Simulation summary

When ordered Cu3Sb0.5As0.5 [#199] is calculated with r2SCAN meta-GGA, the formation energy is 0.05 eV/atom.
When the (20-21) surface of TiMoC2 [#194] is calculated with r2SCAN meta-GGA, the surface energy is 2.98 J/m2.
When Ag_i in Mg14GeTe16 [#35] is calculated with r²SCAN+rVV10 (remark: in a cell of 31 atoms), the volume that one added Ag atom takes up is 23.8 Å³.
When ordered Sn0.1Ge0.9 [#4] is calculated with r2SCAN meta-GGA, the net magnetic moment is 0.00 μB/atom.
When Fe5Ga2Al [#139] is calculated with r2SCAN meta-GGA, the density is 7.35 g/cm³, the energy above competing phases is 91 meV/atom, the cohesive energy is 4.15 eV/atom and the states at Fermi level is 0.56 per eV per atom.
When Zn2GaTaN4 [#61] is calculated with HSE06 hybrid DFT, the calculated band gap is 3.43 eV.
When ScTc4As2 [#136] is calculated with r2SCAN meta-GGA, the volume is 15.8 Å³/atom.
When Ni21Sn2B6 [#225] is calculated with r2SCAN meta-GGA, the calculated band gap is 0.00 eV.